1. BaCa2SnI8 [P2/m]: r2SCAN+rVV10 electric field gradient Vzz at Ba -1.40 ×10²¹ V/m², EFG asymmetry (Ba) 0.54, magnitude of the Ba quadrupole coupling constant 7.96 MHz, highest Ba NQR frequency 4.17 MHz, electric field gradient Vzz at Ca -0.46 ×10²¹ V/m², EFG asymmetry (Ca) 0.70
2. Ba3Zr2MoO9 [C2/m]: r2SCAN+U spacing between the uppermost valence band and the next one of like spin 0.01 eV
3. Tl4BiF7 [C2/m]: r2SCAN+rVV10 number of 6s electrons per thallium atom in filled states 1.8, occupied Tl 6s band centre relative to the VBM -2.72 eV, number of 6p electrons per thallium atom in filled states 0.6, occupied Tl 6p band centre relative to the VBM -3.08 eV, number of 6s electrons per bismuth atom in filled states 1.8, occupied Bi 6s band centre relative to the VBM -7.68 eV
4. CaNiCu [Imma]: r²SCAN orbital-resolved DOS at EF for Ca 3d (eV⁻¹ per Ca atom) 0.19, orbital-resolved DOS at EF for Ni 3d (eV⁻¹ per Ni atom) 0.30, orbital-resolved DOS at EF for Cu 3d (eV⁻¹ per Cu atom) 0.062
5. NaLiPo [P4/nmm]: r2SCAN shifted to the HSE06 gap+SOC theoretical optical absorption onset relative to Eg 0.16 eV, threshold energy for direct absorption of 10 per micrometer 2.78 eV, direct-transition absorption coefficient α(589 nm) 5.1 per μm, limiting efficiency of a 0.5-micrometre-thick solar cell based on the direct absorption spectrum 28.7 %
6. SrMgIrO6 [P312]: r²SCAN hyperbolic spectral bandwidth Δ(ħω) 0.17 eV, average imaginary part of the interband relative permittivity (800–2500 nm) 3.3
7. SrCaPt2Ga4 [Amm2]: r²SCAN unscreened plasma frequency 4.43 eV, root-mean-square Fermi velocity 6.28 ×10⁵ m/s, resistivity–mean free path product (ρλ) 16.5 ×10⁻¹⁶ Ω m², ħω_p,min 3.68 eV, ωp,max 5.16 eV, resistivity × MFP along the best axis 12.4 ×10⁻¹⁶ Ω m²
8. Hf3N2 [R3m]: r²SCAN reflectivity at 450 nm 33 %, reflectivity at 550 nm 47 %, reflectivity at 633 nm 53 %, reflectivity at 650 nm 52 %
9. MnPd2Au6 [C2/m]: r²SCAN (remark: metallic, and in good metals electrons carry most of the heat) K/G 4.11, longitudinal sound velocity vL 3.56 km/s, transverse sound velocity 1.53 km/s, mean sound speed 1.73 km/s, characteristic Debye temperature Θ 201 K, minimum lattice contribution to the thermal conductivity 0.56 W m⁻¹ K⁻¹
10. YAuAl [P-6m2]: r²SCAN mean Bader atomic volume of yttrium 15.6 Å3, mean Bader atomic volume of gold 33.6 Å3, mean Bader atomic volume of aluminum 14.3 Å3
11. C13H22O5 [P-1]: HSE theoretical Eg (direct) 6.47 eV, theoretical electronic band gap Eg with SOC included 6.42 eV
12. Ba2IrGa6 [P-3m1]: r²SCAN imaginary dielectric function ε2 (interband only) at 0.5 eV 66, imaginary dielectric function ε2 (interband only) at 0.75 eV 49, imaginary dielectric function ε2 (interband only) at 1 eV 40, imaginary dielectric function ε2 (interband only) at 1.25 eV 33, imaginary dielectric function ε2 (interband only) at 1.5 eV 26, imaginary dielectric function ε2 (interband only) at 2 eV 16
13. CaBi2O4 [C2/m]: r2SCAN+rVV10 K/G 1.75, longitudinal sound velocity vL 3.67 km/s, transverse sound velocity 2.09 km/s, mean sound speed 2.32 km/s, characteristic Debye temperature Θ 269 K, minimum lattice contribution to the thermal conductivity 0.66 W m⁻¹ K⁻¹
14. 4H-SnSe2 [P63mc]: r2SCAN+rVV10 energy offset between the first and second valence bands 0.00 eV
15. LiTl2ScF6 [Fm-3m]: r²SCAN mean atomic volume 14 Å3/atom
16. CuH4P2O6 [P21/c]: r²SCAN energy above the convex hull 98 meV per atom, E_coh per atom 4.24 eV atom⁻¹, crystallographic density Dx 2.74 g/cm³
17. Ca2Mg12Pd7 [P-6]: r²SCAN bulk modulus B 64 GPa
18. Ti6GaAl5 [P2/m]: r²SCAN E_f -0.5 eV atom⁻¹
19. LaInBr4 [R-3m]: r2SCAN+rVV10 shifted to the HSE06 gap RI at 589 nm (polarization ⊥ c) 2.12, index of refraction along c at a wavelength of 589 nm 2.22
20. C28H24N8O10Zn [P-1]: r2SCAN+rVV10 average electron effective mass 8.30 m0
21. KTaSiS5 [P-1]: r2SCAN shifted to the HSE06 gap theoretical optical absorption onset relative to Eg 0.00 eV, threshold energy for direct absorption of 10 per micrometer 1.83 eV, direct-transition absorption coefficient α(589 nm) 12 per μm, limiting efficiency of a 0.5-micrometre-thick solar cell based on the direct absorption spectrum 30.2 %
22. Ba2Sc2O5 [Pbam]: r²SCAN avg. Bader charge (Ba) 1.53 e, avg. Bader charge (Sc) 2.01 e, avg. Bader charge (O) -1.42 e
23. Mg3Zn7Ga2 [R-3m]: r²SCAN electric field gradient Vzz at Ga -4.36 ×10²¹ V/m², EFG asymmetry (Ga) 0.00, magnitude of the Ga quadrupole coupling constant 18.0 MHz, highest Ga NQR frequency 9.01 MHz
24. Mg2AuZn [P21/m]: r²SCAN real part of the dielectric function at 633 nm -16, optical dielectric constant (imaginary part, 633 nm) 18